First-principles data

Crystal & Symmetry & Functional & Remark & Energy of formation [eV per atom] \\
\hline
Fe$_{3}$Ni$_{5}$ & Cmmm, orthorhombic & optB88-vdW & doubtful: it includes the strain energy of another functional's geometry & -0.1 \\
SrZn$_{4}$O$_{5}$ & C2/m, monoclinic & r2SCAN & - & -1.8 \\
TaNi$_{3}$ & P6$_{3}$/mmc, hexagonal & PBEsol & - & -0.4 \\
Cu$_{4}$Mg$_{2}$SiGeSe$_{3}$S$_{5}$ & Cm, monoclinic & PET-OMAD-S+D3(BJ) (machine-learned potential) & - & -0.6 \\